{"formula": "t-ZrO2:Ba (P42/nmc) with 3.12% Ba on the cation sublattice and 1.56% charge-compensating V_O on the O sublattice", "case": "+1% biaxial strain relative to the polar phase's (111) plane, lowest-energy orientation for this phase, one Zr31BaO63 SQS cell", "xc": "DFT (PBEsol)", "remark": "the same calculation in r2SCAN+rVV10 missed its lab check; the tetragonal cell is distorted, and is tetragonal only on average", "energy relative to the polar o-phase (Pca2_1) film [meV per formula unit]": 14.2}
{"formula": "rhombohedral molybdenum disulphide", "case": "hydrogen atom occupying a sulfur lattice site (HS), 3a site, 3-fold coordinated by Mo, average neighbour distance 2.40 Å, with elemental reservoirs", "xc": "rev-vdW-DF2 with HSE06 band edges", "remark": "not checked against measurements", "formation energy for EF in the middle of the band gap [eV]": 2.77, "preferred defect charge q with the electron chemical potential at mid-gap [e]": 0.00}
{"formula": "SiHCl3* dissociation to SiCl3* + H* at the (110) surface of tungsten", "xc": "r2SCAN+rVV10//rev-vdW-DF2", "remark": "not checked against measurements", "reaction energy E_rxn, non-interacting separate adsorbates [eV]": -2.35}
{"formula": "cubic hafnium nitride (HfN)", "sg": "Fm-3m", "case": "V_Hf–F complex", "xc": "PBEsol on rescaled r2SCAN geometries", "remark": "not checked against measurements", "log10 of the vacancy concentration per host atom required to trap 50% of the F at 100 °C": -23.3, "log10 of the vacancy concentration per host atom required to trap 50% of the F at 400 °C": -13.5, "log10 of the vacancy concentration per host atom required to trap 50% of the F at 800 °C": -8.9}
{"formula": "clean (0001) surface of ruthenium", "case": "reaction Hthd → C11H19O2* + H* (by C-H scission; Hthd = 2,2,6,6-tetramethyl-3,5-heptanedione (enol)), 1.57 nm² of surface per supercell", "xc": "RPBE//r2SCAN+rVV10", "remark": "r2SCAN+rVV10 missed its lab check on barriers", "surface reaction barrier starting from the adsorbed state [eV]": 0.57, "ETS − E(separated reactants) [eV]": 1.73}
{"formula": "amorphous In-Ga-Zn oxide (In:Ga:Zn = 2:3:1)", "case": "O atom (bonded to 1 In, 1 Ga and 1 Zn; 2.74 Å from the defect) at an O vacancy holding one H (charge +1; as H on metal; the missing O was bonded to 1 In, 2 Ga and 1 Zn; nearest metals Ga at 2.0 Å, Ga at 2.2 Å, Zn at 2.2 Å, In at 2.6 Å and Ga at 2.9 Å)", "xc": "DFT (r2SCAN)", "remark": "not checked against measurements; a learned potential made the glass; includes a lasting rearrangement of the glass; without the cell's charged background, about 0.2 eV higher per unit of positive charge; with the core hole its sign may differ", "initial-state chemical shift of the O 1s binding energy from its mean in the defect-free film [eV]": -0.10, "initial-state O 1s core-level binding energy shift relative to the same atom in the defect-free structure [eV]": 0.22}
{"formula": "pristine Cu2O(111)", "case": "ordered monolayer of the thiol C11H25NS (R-SH → RS* + H*, R = 11-aminoundecyl, H* on a surface anion)", "xc": "r2SCAN+rVV10 on rev-vdW-DF2 geometries", "remark": "not checked against measurements; a non-stoichiometric surface may be more stable; a small difference, which magnifies errors; at one density or more, the molecules pull a cation off the surface, and may etch it; at one density or more, includes a rearrangement of the surface", "differential reaction energy per molecule from 3.23 to 4.84 molecules/nm² (negative = favorable) [eV]": -2.8}
{"formula": "h-BN monolayer, free-standing, with a 21.8° tilt grain boundary of 5- and 7-membered rings with like-atom N-N bonds, and one Ir atom", "xc": "r2SCAN+rVV10", "remark": "not checked against measurements; a trap on the path costs more to leave; from below, a trap on the path costs more to leave; the highest hop lies on one face, not in the crossing", "penetration barrier from above, relative to the landing site [eV]": 1.12, "crossing barrier from the lower face to the upper face, with the landed adatom as initial state [eV]": 1.41}